With OFR2, we obtain for GaLiO2 (space group I-42d, No. 122) a formation energy of -2.07 eV per atom.